{"compound": "SSeZr", "system": "freestanding sheet", "method": "r2SCAN", "remark": "doubtful", "electron affinity [eV]": 5.1}
{"compound": "Ge5Si", "space_group": "P31m", "method": "GFN1-xTB (tight binding)", "elastic constant C33 [GPa]": 133.5, "elastic constant C44 [GPa]": 27.53, "Poisson's ratio (Hill average)": 0.295, "Vickers hardness (empirical estimate) [GPa]": 5.054}
{"compound": "Al3La2Pd4Si", "space_group": "P-4m2", "method": "AM05", "density of states within about 0.4 eV of the Fermi level [states/eV per atom]": 0.629}
{"compound": "Ca3F2Sn", "space_group": "Cmcm", "system": "substitutional cadmium impurity at the calcium site (4-fold site), 1 in 12", "method": "PBEsol", "substitution energy [eV]": 2.4}